Calculated properties

| crystal | symmetry | system | theory | CBM effective mass [m₀] |
|---|---|---|---|---|
| MgZnO2 | Pm | -2.25% biaxial strain in the (001) plane | GGA-PBE | 0.28 |
| zinc-blende aluminum phosphide | F4̄3m | - | GLLB-SC | 0.33 |
| Al₂NP | P6̄m2 | - | r²SCAN+D3(BJ) | 0.21 |
| Sr₂HfTiO₆ | Amm2 | -2.4% (010) biaxial strain, out-of-plane dimension fixed | GGA-PBE | 1.21 |
| YInGa₂O₆ | Cm | - | GGA-PBE | 0.27 |
| CaSrTi₂O₆ | Amm2 | (001) plane strained biaxially by -1% | LDA | 0.54 |
| manganese(II) oxide | R3̄m | - | GGA-PBE | 0.32 |
| SbSI | Pnma | +2% biaxial strain in the (001) plane, other dimensions held | PBE+D3(BJ) | 0.33 |